Simulation summary

According to HSE06-D3(BJ)//r2SCAN+rVV10 with a ωB97M-V cluster correction, the etch step (*Ge)(*Si)GeCl2 + Cl(g) → (*Ge)GeCl3 + *Si• (Cl• breaking the Ge-Si back bond, from the Ge side; once the site has reacted with 1 Cl2) on Si$_{0.5}$Ge$_{0.5}$(100)-(2×1) with one Cl per dimer atom (at a site where one Ge atom starts bonded to Cl at 2.18, Cl at 2.27, Si at 2.44, Ge at 2.53 Å, 1.22 nm² cell) (remark: r2SCAN+rVV10 missed its lab check on barriers; includes the strain of a crowded layer; one random arrangement of the alloy; semilocal DFT tends to lower or remove radicals' barriers; the path was followed in a higher electronic state; the saddle may be that of another motion; without the halogen atom's spin-orbit coupling) has a saddle-point energy relative to the separated reactants of 0.01 eV.

At the r2SCAN+rVV10 level, the reaction W-O + H2S → W-SH + H-O of one molecule with one W-O bond in amorphous WO3 (at one 1.93 Å bond picked as typical, with the attacked W bonded to 6 O, and the leaving O to 2 W at an angle of 109° to the bond) (remark: barely checked against measurements; a learned potential made the glass; its cells are open ones, with large voids; probably about 0.2 eV too low, to judge by coupled cluster on molecules; the search is unsure in glasses with a metal; the attacked bond doesn't fully break; a higher saddle may lie on the way) shows a reaction barrier measured from the free molecule and the empty glass of 0.64 eV and an activation energy relative to the molecule's lowest-energy state next to the bond of 1.15 eV.

At the PBE0-D3(BJ) on r2SCAN+rVV10 geometries level, the reaction Si-H + HCl → Si-Cl + H2 of one molecule with one Si-H bond in amorphous hydrogenated silicon with 10 at.% hydrogen content (simulated as H$_{12}$Si$_{108}$) (lowest among the bonds of this kind examined) (remark: barely checked against measurements; a learned potential made the glass; some cells of the glass have a lower form; probably about 0.2 eV too low, to judge by coupled cluster on molecules; a higher saddle may lie on the way) shows a reaction barrier measured from the free molecule and the empty glass of 0.57 eV.

According to rev-vdW-DF2//r2SCAN+rVV10, the etch step Cl(g) → Cl (on the site's own Si), with the surface's Ge-Si parted (the first reaction of Cl• near the Si-Si back bond of (*Ge)(*Si)SiCl2; once the site has reacted with 1 Cl2; Ge in place of one of the site's Si neighbours) on Cl-Si(100) surface (2×1, 1 Cl on each dimer atom) (1.18 nm² surface cell) (remark: r2SCAN+rVV10 missed its lab check on barriers; another bond may react more easily; includes the strain of a crowded layer; semilocal DFT tends to lower or remove radicals' barriers; without the halogen atom's spin-orbit coupling) has a saddle-point energy relative to the separated-reactant asymptote of -0.56 eV.

According to HSE06-D3(BJ)//r2SCAN+rVV10, the etch step (*NH)2(*O)SiF + HCl(g) → (*NH)2SiClF + *OH (HCl breaking the Si-O back bond) on a-Si$_{2}$N$_{2}$O slab carrying 1.7 NH$_{2}$, 3.4 OH and 3.4 NH per nm² of surface (Si center with initial d(Si–F) = 1.59 Å, d(Si–O) = 1.64 Å and d(Si–N) = 1.69, 1.71 Å, breaking the 1.64 Å bond, cell area 1.18 nm²) (remark: r2SCAN+rVV10 missed its lab check on barriers; a higher saddle may lie on the way; its edge-sharing tetrahedra may be unusually reactive; one patch of a glass that a learned potential made; one site of one small amorphous model; the surface is metastable, as it has a lower form) has a saddle-point energy relative to the separated-reactant asymptote of 1.04 eV and an activation energy of the reverse reaction of 1.21 eV.

According to r2SCAN on r2SCAN+rVV10 geometries, the reaction Si-O + H2 → Si-H + H-O of one molecule with one Si-O bond in amorphous Hf$_{2}$Si$_{2}$O$_{5}$N$_{2}$ network (typical-bond average, N = 3) (remark: barely checked against measurements; a learned potential made the glass; probably about 0.2 eV too low, to judge by coupled cluster on molecules; the search is unsure in glasses with a metal; at some sites the attacked bond doesn't fully break; the search may have missed a lower form; at some sites a higher saddle may lie on the way) has a reaction barrier measured from the free molecule and the empty glass of 2.71 eV and an activation energy relative to the molecule's lowest-energy state next to the bond of 2.45 eV.

At the rev-vdW-DF2//r2SCAN+rVV10 level, the reaction Ru(EtCp)2 → Ru(EtCp)* + EtCp* (dissociative adsorption) on clean (111) surface of Ir (1.02 nm² surface cell) (remark: r2SCAN+rVV10 missed its lab check on barriers; a higher saddle may lie on the way; crowded by its periodic images) shows a ΔE$_{TS}$ with reactants at infinite separation as reference of -0.51 eV and a reverse reaction barrier of 2.25 eV.

According to rev-vdW-DF2 on r2SCAN+rVV10 geometries, the reaction As-Se + HF → As-F + H-Se of one molecule with one As-Se bond in amorphous As$_{2}$Se$_{3}$ network (single typical site: bond length 2.4 Å, As under attack with 3 Se neighbors, departing Se with 2 As neighbors and a bond angle of 100°) (remark: barely checked against measurements; a learned potential made the glass; probably about 0.2 eV too low, to judge by coupled cluster on molecules; the highest of 2 saddles) has a reaction barrier measured from the free molecule and the empty glass of 0.95 eV and an activation energy relative to the molecule's lowest-energy state next to the bond of 1.28 eV.